Computed values

[DFT (r2SCAN)] Sc2Fe3Si3 in #63: magnetic moment = 0.00 μB/atom
[r2SCAN+rVV10] LaNi2Au3Sb4 in Cm: magnetic moment = 0.00 μB/atom
[DFT (r2SCAN)] ScSi2O6 in #2 (remark: the magnetic order is undecided): magnetic moment = 0.06 μB/atom
[r2SCAN+rVV10] ScSn2Bi3 in #166: magnetic moment = 0.00 μB/atom
[r2SCAN+rVV10] TiMnAuP in #25: magnetic moment = 0.00 μB/atom
[DFT (r2SCAN)] Zr3MoN5 in Cm: magnetic moment = 0.00 μB/atom
[DFT (r2SCAN)] Ba2Ge2Bi in #69: magnetic moment = 0.00 μB/atom
[DFT (r2SCAN)] Co4Si3 in #148: magnetic moment = 0.57 μB/atom
[DFT (r2SCAN)] CdGa6GeAs8 in F-43m: magnetic moment = 0.00 μB/atom
[r2SCAN+rVV10] LiCuIn2Te4 in P2221: magnetic moment = 0.00 μB/atom
[hybrid DFT (HSE06)] TcAs4 in #2: magnetic moment = 0.00 μB/atom
[r2SCAN+rVV10] SrHo2Te4 in #10 (remark: 4f moments left out): magnetic moment = 0.00 μB/atom